{"formula": "Ru2NiAgAl6", "sg": "Amm2", "case": "neutral Ru vacancy (next to 1 Ag, 9 Al and 4 Ru), 30-atom cell, from the pure elements", "xc": "optB86b-vdW", "remark": "doubtful: it includes the strain energy of another functional's geometry", "energy of formation [eV]": 1.78}
{"formula": "BaSrAgSb (barium strontium silver antimonide)", "sg": "No. 216", "case": "neutral barium vacancy, vs. pure elements, 32 atoms/cell", "xc": "PBEsol+D3(BJ)", "remark": "doubtful: it includes the strain energy of another functional's geometry", "energy of formation [eV]": 3.65}